First-principles data

- low-cristobalite SiO₂(101) (single-silanol coverage: 4.9 nm⁻²), band of the symmetric C-H stretch of CH3 bonded to C (one mode per cell) at the reacting site after the step O-MoCl4* + BEt3 → O-MoEtCl3* + BEt2Cl (earlier: MoCl5 binds at O-H and loses Cl as HCl), cell area 1.6 nm²: r2SCAN+rVV10 (remark: such values missed their lab check in r2SCAN+rVV10; the product may have lower forms) harmonic wavenumber 2990 cm⁻¹, anharmonic frequency (Morse estimate) 2864 cm⁻¹, harmonic wavenumber with deuterium substituted for hydrogen 2149 cm⁻¹